DFT results

Within HSE06 hybrid DFT, CaPtGe [No. 44] is found to have a calculated energy gap of 0.00 eV.
Tin at the lead position in SrCaPb [No. 62] (site fraction 1/8) was studied in r2SCAN meta-GGA, where its lattice constant a equals 8.507 Å, its unit-cell parameter b equals 5.204 Å, its lattice constant c equals 9.658 Å, its average distance from the impurity site to the 9 nearest atoms equals 3.462 Å and its per-atom volume change ΔV/V0 equals -0.270 %.
Within r2SCAN+SOC, zinc at the aluminum position in V2Ir3Al [No. 123] (site fraction 1/4) is found to have a substitutional energy of 1.34 eV.
Within PBE0-1/3, S substituting for O in Ca6Ge2O [P21/c] (1 in 4) is found to have a calculated width of the largest electronic gap close to EF of 1.653 eV and a calculated E_gap (HOMO-LUMO) of 1.653 eV.
Sr4Mg2Bi3P [Cm] was studied in PET-OMat-S (machine-learned potential), where its vt (polycrystal) equals 1.927 km/s and its elastic-constant Debye temperature TD equals 195.9 K.
ordered YSc2In0.5Ga0.5C [No. 139] was studied in HSE06 hybrid DFT, where its highest Γ-point phonon frequency of the simulation cell equals 551.2 cm-1, its excess enthalpy over a mechanical mixture of P4/mmm YSc2InC and P4/mmm YSc2GaC equals 3.164 meV/atom, its polycrystalline Poisson's ratio ν (Hill average) equals 0.164, its longitudinal sound velocity vl (polycrystalline) equals 6.696 km/s, its vt (polycrystal) equals 4.243 km/s and its elastic-constant Debye temperature TD equals 512.4 K.
A (100) slab of ZrV2B2 [No. 139] (5.1 Å thick layer) was studied in mBEEF (remark: doubtful), where its net magnetic moment μ equals 0.45 μB/atom.
A (0001) slab of bismuth sulfide (Bi2S3) [No. 167] (12.4 Å thick layer) was studied in vdW-DF3-opt2, where its E_vac − E_VBM equals 5.00 eV.
A (100)-oriented film of ordered Hf0.5Ti0.5C (around 10 Å thick, {110} surface in the parent cubic setting, substitutional Mo on the outermost Ti sites) was studied in r2SCAN meta-GGA, where its workfunction equals 4.00 eV.
A neutral native nickel interstitial in ZrNiSi [No. 62] (supercell of 24 atoms) was studied in MS-B86bl (remark: doubtful: the average over energy may be far from the value at the Fermi level itself, and can even change the other way), where its electronic DOS in a window of about ±0.4 eV centered on the Fermi energy equals 0.498 states/eV per atom.
Within HSE06 hybrid DFT, a neutral vacancy on the lithium sublattice in lithium chromium pyrophosphate (LiCrP2O7) [No. 4] (supercell of 44 atoms) is found to have a calculated width of the largest electronic gap close to EF of 2.961 eV, a calculated E_gap (HOMO-LUMO) of 0.479 eV, a total magnetic moment per cell of 11 μ_B and a largest single-site spin moment (m_max) of 2.851 μ_B.
Mn2Ni12AlCd [No. 139] was studied in PBEsol+DMFT, where its maximum long-time d-shell magnetic moment in the paramagnetic phase equals 3.410 μ_B and its largest instantaneous d-electron local moment equals 3.604 μ_B.
Hf5NbB4 [No. 83] was studied in DFT-LDA, where its electronic DOS in a window of about ±0.4 eV centered on the Fermi energy equals 0.758 states/eV per atom.
Fe substituting for V (8-fold site) in V3Ru5 [Pbam] (1 in 12) was studied in MACE-MPA-0 (machine-learned potential), where its substitutional energy equals 0.94 eV.
TiNi5 [Cmmm] was studied in DFT (PBEsol), where its formation energy from the elements equals -0.32 eV atom⁻¹.
Within DFT (PBEsol), Pd3PtSe8 [R-3] is found to have a crystal density of 8.226 g/cm^3, a mean nearest-neighbour distance of 2.537 Å, a lattice constant a of 8.664 Å, a lattice constant c of 10.68 Å, an average distance from Pd to its 6 nearest neighbors of 2.560 Å and an average distance from Pt to its 6 nearest neighbors of 2.541 Å.